Calculated properties

cubic SiC (3C, F-43m) doped with 7.6×10²⁰ cm⁻³ As (1.56% of the Si sites), non-SOC calculation, ordered array of neutral impurities, host at its undoped r2SCAN lattice constants by TASK on r2SCAN geometries (remark: the same calculation in HSE06 missed its lab check) => rigid-band conductivity effective mass of the pure host at the same free-electron density 0.322 m_0, bare plasma energy for the same number of electrons in the rigid bands of the undoped host 1.80 eV
gas-phase dissociative electron attachment e⁻ + TeMe(CF3) → TeMe⁻ + CF3 by CCSD(T)//ωB97X-D3(BJ) (remark: not checked against measurements) => thermodynamic energy threshold E_thr at 0 K 0.57 eV
interstitial H in amorphous In-Ga oxide (In:Ga = 1:1), 180-atom sample no. 4, Fermi level at the conduction band minimum, against ½H2 by HSE06 (relaxed in HSE06) (remark: a learned potential made the glass; not checked against measurements) => formation energy of the energetically most favourable site, charge +1 -1.14 eV, defect formation energy at the lowest-energy site (q = -1, only the hydride counted for q = -1) 0.53 eV
clean TiN(100), reaction HCOOH → O2CH* + H* (by O-H scission, with the H going to the surface's N), supercell area of 1.16 nm² by optB88-vdW//r2SCAN+rVV10 (remark: r2SCAN+rVV10 missed its lab check on barriers) => energy barrier with respect to the adsorbed state 0.01 eV, E_TS − E(separated reactants) -1.06 eV
[VF2(H2O)4]+ (solvent: water), geometry: octahedral, multiplicity: 3 by B3LYP-D4/C-PCM with no outer waters => shortest bond distance d(V–F) 1.830 Å, longest V–F bond 1.835 Å, shortest vanadium–water bond length 2.081 Å, longest V–OH2 bond length 2.134 Å
Si(110) surface covered with adsorbed hydrogen, reaction SiCl2(g) + H* → SiHCl2* (insertion in a surface bond) at a surface Si atom, surface supercell of 1.25 nm² by HSE06-D3(BJ)//r2SCAN+rVV10 (remark: not checked against measurements) => activation energy with respect to the adsorbed reactant 0.61 eV, saddle-point energy relative to the separated reactants -0.05 eV, reverse reaction barrier 2.00 eV, maximum uphill energy along the reaction pathway, from any state to any later one 0.61 eV
β-Si3N4, Si-site Bi by r2SCAN with HSE06 band edges (remark: a charge may not be stable; such peaks were too low in GaN; this method missed its lab check on levels) => PL peak position for radiative electron capture by the 0 charge state 2.93 eV
gas-phase dissociative ionization e⁻ + AlCl2(OMe) → AlCl(OMe)⁺ + Cl + 2 e⁻ by r2SCAN-D4//ωB97X-D3(BJ) (remark: not checked against measurements) => thermodynamic energy threshold E_thr at 0 K 12.40 eV
gaseous Ga(EtCp)Me, name: (ethylcyclopentadienyl)(methyl)gallium by ωB97X-D3(BJ) => minimum center–ligand bond length r(Ga–C) 2.034 Å, maximum Ga–C distance (central atom to ligand) 2.598 Å, C-Ga-EtCp angle 134 degrees
Th at the coincidence interface of Ir(111) with N-terminated TiN(111), one solute atom per 1.02 nm², matched at 16:13 surface cells, rotated by 13.9°, TiN strained by 0.8% and 0.8% by RPBE (remark: the same calculation in r2SCAN missed its lab check; an idealized interface, with no sites tried inside the TiN) => change in Griffith work of interfacial separation per solute atom (Rice-Wang, negative if embrittling), solute on the TiN fracture surface -0.19 eV
adsorbed layer of NH3 on Al-terminated Al3Ta(110), A = 1.4 nm² by harmonic free energies on optB88-vdW//rev-vdW-DF2 (remark: not checked against measurements; rough, and ignores reactions) => thermodynamic equilibrium coverage (T = 200 °C, p = 10 Pa NH3) 0.0 per nm², thermodynamic equilibrium coverage (T = 300 °C, p = 10 Pa NH3) 0.0 per nm², thermodynamic equilibrium coverage (T = 400 °C, p = 10 Pa NH3) 0.0 per nm²
TiAl (space group P4/mmm), interstitial H, under 1 bar of H2, if no compound forms by RPBE on rescaled r2SCAN geometries (remark: not checked against measurements; run without spin, though r2SCAN would give the crystal moments) => log10 of the hydrogen solubility (atoms per host atom) at 100 °C -4.6, log10 of the hydrogen solubility (atoms per host atom) at 400 °C -4.2, log10 of the hydrogen solubility (atoms per host atom) at 800 °C -3.9
K (space group Im-3m), r2SCAN structure by LAK + Boltzmann transport with a constant mean free path (remark: not checked against measurements) => transverse orbital magnetoresistance Δρ/ρ at Bλ = 100 T nm (averaged over three axes) 0.00 %, transverse orbital magnetoresistance Δρ/ρ at Bλ = 1000 T nm (averaged over three axes) 0.001 %, orbital contribution to the longitudinal magnetoresistance at Bλ = 100 T nm, averaged over x, y and z 0.00 %, orbital contribution to the longitudinal magnetoresistance at Bλ = 1000 T nm, averaged over x, y and z 0.00 %
an extra Sc atom in amorphous Al2O3, charge +3, Fermi level at mid-gap, mean over cells' lowest sites by HSE06 on r2SCAN geometries (remark: not checked against measurements; a learned potential made the glass) => solution energy with a gas-phase Sc atom as reference -7.83 eV
Ru (space group P63/mmc), foreign Cu atom on the (0001) crystal face, close-packed type A step with a fourfold microfacet, unreconstructed (01-19) vicinal slab, step types alternating between A and B, terraces of mean width 10.5 Å, 8.1 Å of step length per Cu atom, taking Cu substituted for a topmost-layer Ru at mid-terrace as the energy zero by RPBE on rescaled PBEsol geometries (remark: not checked against measurements) => site energy for substitution of a step-edge Ru atom -0.35 eV, substitutional site energy at a surface-layer Ru position at the step bottom 0.30 eV, energy of the adatom site at the step, with the extra Ru atom at its bulk chemical potential -0.27 eV, site energy of the solute adsorbed on the terrace, with a bulk reservoir for the extra ruthenium atom 0.43 eV
dissociation of adsorbed C2H2 into adsorbed CHC and H on Mo(110) by harmonic transition-state theory on RPBE//rev-vdW-DF2 => log10 of the forward rate constant in s⁻¹ at 200 °C 3.0, log10 of the forward rate constant in s⁻¹ at 300 °C 4.9, log10 of the forward rate constant in s⁻¹ at 400 °C 6.2, lg(k_rev/s⁻¹) at 300 °C, site-normalised, unit coverages 4.1, log10 of the reactive uptake coefficient per gas-surface collision at T = 300 °C 0.0
bare Cu(111), reaction Ru(tmm)(CO)3 → Ru(tmm)(CO)2* + CO* (Ru(tmm)(CO)3 = tricarbonyl(trimethylenemethane)ruthenium) at a full inhibitor layer of 1-hexyne (bound by BuCCH → C6H9* + ½ H2; 6.1 per nm²), less one molecule per cell,, 1.48 nm² cell by r2SCAN+rVV10 (remark: the inhibitors move aside, over an unknown barrier) => Ru–C distance between the reacting atoms in the transition state 2.86 Å, C–Cu distance between the reacting atoms in the transition state 2.30 Å
amorphous In-Zn mixed oxide with a molar In-to-Zn ratio of 1:1, In atom (bonded to 5 O; 2.07 Å from the defect) at an O vacancy (charge +2; the missing O was bonded to 1 In and 3 Zn; nearest metals Zn at 1.9 Å, In at 2.1 Å, Zn at 2.2 Å, Zn at 3.1 Å and Zn at 3.2 Å) by DFT-r2SCAN (remark: not checked against measurements; a learned potential made the glass; without the cell's charged background, about 0.2 eV higher per unit of positive charge; with the core hole its sign may differ) => initial-state ΔBE(In 1s) vs. the In mean in the defect-free film 0.57 eV, initial-state ΔBE(In 1s) vs. the same atom without the defect 0.42 eV
tetragonal (P42/nmc) Hf0.5Zr0.5O2 with Y on 12.5% of the cation sites and compensating vacancies on 3.12% of the O sites, stress-free, one quasi-random Hf14Zr14Y4O62 cell by r2SCAN+rVV10 => min(a_pc, b_pc, c_pc) 5.107 Å, pseudocubic lattice parameter b_pc, with a_pc ≤ b_pc ≤ c_pc 5.111 Å, longest pseudocubic lattice parameter 5.149 Å
low-density non-crystalline InGaZnO4 (mass density 4.75 g/cm³), Zn atom (neighbours O at 1.89, 1.91, 1.96 and 2.16 Å; nearest metal In at 3.10 Å; 4.48 Å from the defect) at interstitial H (charge 0; as H on metal; nearest metals Zn at 1.7 Å, In at 2.6 Å, In at 2.8 Å, In at 3.0 Å and Ga at 3.2 Å) by LAK on r2SCAN geometries (remark: a learned potential made the glass; the structure isn't a minimum in HSE06; this form is never the stable one in HSE06) => l = 0 component of the spin population in the atom's PAW augmentation sphere 0.000 electrons, p contribution to the atom's net spin in its projector augmented-wave (PAW) sphere 0.003 electrons, net spin of d character in the atom's projector augmented-wave sphere 0.005 electrons
amorphous SiO2 surface at a coverage of 4.1 OH per nm², C atom (in a molecule with no bond to the surface; bonded to 3 H and N; one of 4 alike) of intact adsorbed Zr(NEtMe)4, coverage = 0.69/nm2 by r2SCAN ΔSCF on r2SCAN+rVV10 geometries (remark: its lab check passed, but had no case like this; one small patch, and a learned potential made the glass; the surface is metastable, as it has a lower form; at best metastable, as a reacted form is lower) => C 1s XPS peak position on a binding-energy scale zeroed at the adsorbate-free surface's vacuum level and calibrated with one measured line 291.03 eV
monoclinic ZrO2, O-site Cl, charge +2, spin 1/2, on the O site with 3 Zr at a mean 2.09 Å, about C1 symmetry, nucleus: Cl with 2 O at 2.40 to 2.60 Å and 4 Zr at 2.45 to 2.95 Å, part of the defect, 2.4 Å from the atom with the most spin by DD-PBE0 on HSE06 geometries (remark: this charge is never the stable one; the isotropic part lacks core polarization) => ³⁵Cl isotropic hyperfine coupling constant 45.7 MHz, anisotropic ³⁵Cl hyperfine parameter b (A∥ = a + 2b) 33.5 MHz
Ni/Si-terminated NiSi(111) with adsorbed CH2CNCH2 by rev-vdW-DF2 (remark: the surface itself rearranges) => net charge of the adsorbed species by Bader analysis -1.81 e, ΔΦ_ads at an area of 1.16 nm² per adsorbate -0.53 eV, ω_max of the adsorbate (harmonic) 3050 cm-1
Hf(NMe2)4 adsorbed on hydroxylated wurtzite ZnO(0001), with 5.6 bridging OH per nm², adsorbed as the whole molecule, 0.92 per square nanometre by RPBE-D3//r2SCAN+rVV10 (remark: not checked against measurements; the slab has an unscreened polarization field; a bond of the surface opens) => binding energy to the surface (negative if bound) -3.31 eV
V_O in amorphous In-Ga-Zn-O (In:Ga:Zn = 1:2:1 at. ratio), average over O sites having 3 Ga–O bonds by DFT-r2SCAN (remark: a learned potential made the glass; not checked against measurements) => ΔE_site relative to the average oxygen site (charge +2) 0.25 eV
bare monoclinic HfO2(-111), Cl atom (in Cl2Hf; bonded to Hf, and to Hf of the surface) of the adsorbed product of the step HfCl3* → HfCl2* + Cl* (earlier: HfCl4 dissociates at its bond to Cl), coverage 0.76 per nm² by r2SCAN+rVV10 (remark: the product may have lower forms) => internuclear distance of the chlorine-hafnium bond 2.53 Å, Cl(adsorbate)-Hf(surface) bond distance 2.70 Å, z coordinate relative to the highest non-hydrogen atom of the slab without adsorbate 1.5 Å
bare W(110), reaction WCl5 → WCl5* (between the inhibitors) at a full inhibitor layer of butanethiol (bound by BuSH → C4H9* + S* + ½ H2; 2.7 per nm²), 1.48 nm² cell, gas at 10 Pa by transition-state theory on rev-vdW-DF2//r2SCAN+rVV10 (remark: not checked against measurements; from a constrained structure, not a true saddle; the adsorbed precursor is ionized, so this holds only at about one per cell; the inhibitors move aside, over an unknown barrier; the product can fall back, so it assumes a further step that takes 1 s; the top may be a constrained point on the way into the layer; with estimated vibrations) => log10 of the net turnover frequency in s⁻¹ at 250 °C, neglecting competing reactions 4.1, log10 of the net turnover frequency in s⁻¹ at 400 °C, neglecting competing reactions 2.0, log10 of the net turnover frequency in s⁻¹ at 550 °C, neglecting competing reactions -0.8
gas-phase dissociative electron attachment e⁻ + HfCpMe → HfMe⁻ + Cp by r2SCAN-D4//ωB97X-D3(BJ) (remark: not checked against measurements) => thermodynamic energy threshold E_thr at 0 K 4.07 eV
4H-SiC, C self-interstitial paired with Si-site Mg, polytype 4H, defect charge 0, local symmetry C1 by RPBE at r2SCAN's lattice (remark: the structure may be metastable in r2SCAN) => bond length r(C–C) in the defect center 1.253 Å
alpha-WC by DFT-HSE06 (remark: not checked against measurements) => Fermi surface area (both spin channels included) 7.60 Å⁻², average Fermi velocity 6.74 ×10⁵ m/s, electronic density of states at the Fermi energy, N(E_F) 0.0845 states/(eV atom)
isolated Br⁰–Hg⁰ atom pair, screened-to-unscreened ratio of the internuclear potential, for the lowest state found by scalar-relativistic r2SCAN (remark: not checked against measurements) => φ(r = 0.8 Å) 0.0123, φ(r = 0.9 Å) 0.00854, φ(r = 1 Å) 0.00589, φ(r = 1.1 Å) 0.00409, φ(r = 1.2 Å) 0.00286, φ(r = 1.3 Å) 0.00200
zinc-blende CdS (space group F-43m), B on Cd's site by r2SCAN with HSE06 band edges (remark: a further charge may be stable; this method missed its lab check) => maximum stable charge state, q_max 1 e, lowest stable defect charge state 0.00 e